monoclinic ZrO2 (P21/c), interstitial C, charge -1, spin 1/2, about C1 symmetry, nucleus: Zr with 7 O at 2.05 to 2.34 Å and 1 C at 2.47 Å, 2.47 Å from the atom with the most spin / HSE06 (remark: this charge is never the stable one; the isotropic part is numerically unsure by about 3 MHz; the isotropic part lacks core polarization) / principal ⁹¹Zr hyperfine value (smallest in size) -0.92 MHz / principal ⁹¹Zr hyperfine value (middle in size) 11.4 MHz / principal ⁹¹Zr hyperfine value (largest in size) 14.9 MHz
HfZrO4 (Pc, #7), point defect V_O, polar orthorhombic phase, Hf and Zr in alternate (001) planes, charge -1, spin 1/2, on the O site with 2 Hf and 2 Zr at a mean 2.19 Å, about C1 symmetry, nucleus: Zr with 6 O at 2.10 to 2.26 Å, 3.33 Å from the atom with the most spin / HSE06 (remark: hardly checked against measurements for such a metal; much of the isotropic part may be the PAW potential's error; the isotropic part is numerically unsure by about 3 MHz; the orbital term is left out, and may be large; the isotropic part lacks core polarization) / principal ⁹¹Zr hyperfine value (smallest in size) 14.3 MHz / principal ⁹¹Zr hyperfine value (middle in size) 28.3 MHz / principal ⁹¹Zr hyperfine value (largest in size) 40.0 MHz